MgHg₂Zn₃Te₆ (Cm) / DFT-LDA / E_f: -0.4 eV per atom
CuInSi2O6 (R3), Ag substituting for Cu, 1 in 4 / HSE06 hybrid DFT (remark: doubtful) / computed widest gap in the density of states around E_F: 1.939 eV
Ca2CrPO7 (Cm), neutral O vacancy (site 2 of 5), 33-atom cell, from the pure elements / DFT (PBEsol) / ΔE_f: 4.4 eV
Fr2SiCl6 (Fm-3m), S substituting for Cl, 1 in 24 / r2SCAN meta-GGA / cell spin magnetic moment: 1 μB / highest spin magnetic moment among all atomic sites: 0.533 μB
ZrPt3Se5Te3 (P3m1), S substituting for Se (site 5 of 5), 1 in 15 / r2SCAN+rVV10 / cell length a: 3.853 angstrom / lattice parameter c: 22.28 angstrom / ⟨d⟩ from the doped site to its 3 NNs: 2.585 angstrom / relative change in mean atomic volume: -0.235 %
W₂V₂S₇Se (P3m1) / TM / DOS within ~0.4 eV of E_F: 0.216 states/eV per atom / spin polarization near the Fermi level: -25.28 % / highest spin magnetic moment among all atomic sites: 0.823 μB
Ir₂Ni(001) surface (I4/mmm), 16.2-Å-thick slab / vdW-DF3-opt1 / DOS within ~0.2 eV of E_F: 1.471 states/eV per atom
lanthanum vanadate (P4/nbm) / HISS / computed minimum direct band gap: 4.873 eV
CuGa₃P₂S₂ (P-4m2) / r2SCAN meta-GGA / volume per atom: 19 A^3/atom
TaCr2 (I41/amd) / r2SCAN meta-GGA / DOS within ~0.4 eV of E_F: 0.960 states/eV per atom
Mg₃ZnMo₄O₁₆ (C2) / DFT (PBEsol) / ΔE_mix vs. P2/c ZnMoO₄ and P2/c MgMoO₄: -0.374 meV atom⁻¹
Co₂AgCu₃ (P3m1) / r2SCAN meta-GGA / DOS within ~0.4 eV of E_F: 0.462 states/eV per atom / spin polarization near the Fermi level: -38.02 % / highest spin magnetic moment among all atomic sites: 1.938 μB
SrAuAg(11-20) surface (P-6m2), 7.1-Å-thick slab / DFT-LDA / DOS within ~0.2 eV of E_F: 0.289 states/eV per atom
Hf3Zr3GaSb2 (P-62m) / r2SCAN meta-GGA / cell length a: 7.551 angstrom / lattice parameter c: 3.923 angstrom / crystallographic density D_x: 9.621 g/cm^3 / average nearest-neighbour interatomic distance: 2.849 angstrom / minimum atomic pair distance r_min: 2.680 angstrom
Ba₃SrZn₃F₁₄ (P31m) / SevenNet-0+D3(BJ) (machine-learned potential) / ΔE_mix vs. P-62m Sr₄Zn₃F₁₄ and P-62m Ba₄Zn₃F₁₄: -9.366 meV atom⁻¹
AlZrTaO₆(100) surface (P4₂nm), 7.0-Å-thick slab / r2SCAN+D3(BJ)-ATM / computed band-gap energy: 3.5 eV